Computed values

At the r2SCAN level, the (10-1) Zn2PtO4 surface in P2/c shows an ionization potential of 4.63 eV.
According to r2SCAN, AlTi36N40 in P4 has a shear modulus of 193 GPa and a Young's modulus of 470 GPa.
According to DD-r2SCANH with spin-orbit coupling, Sr2Nb6OF16 in I4/m has a calculated band gap of 2.70 eV.
At the r2SCAN level, the (010) CsTi2W5Si14N28 surface in Pm shows an adsorption energy of O by r2SCAN of 3.27 eV.
At the r2SCAN level, Hf2Zr5B4N4 in P3m1 shows an energy of formation of -1.44 eV per atom.
According to r2SCAN, Ac2PoO2 in I4/mmm has a volume of 25.5 Å³ per atom.
At the r2SCAN+rVV10 level, the (010) surface plane of calcio-olivine (C2S) (remark: from the mean of two faces 0.4 eV apart; about 0.3 eV more on a face of like energy) shows a semilocal ionisation energy of 5.26 eV and a semilocal electron affinity of 0.52 eV.
According to r2SCAN, Nb6Ni8Sn9 in F-43m has a volume of 18.6 Å³ per atom.
At the r2SCAN level, the (100) sulvanite-type copper vanadium selenide surface shows an ionization potential of 4.50 eV.
At the r2SCAN level, FeRh2Cu in Fm-3m shows an energy of formation of -0.09 eV per atom.
According to r2SCAN, Zn2Sn3Ta2O13 in P-1 has an energy above competing phases of 42 meV/atom and a cohesive energy of 5.50 eV/atom.
At the r2SCAN level, Tm6CuSb2 in P-62m (remark: 4f moments left out) shows a net moment of 0.48 μB per atom.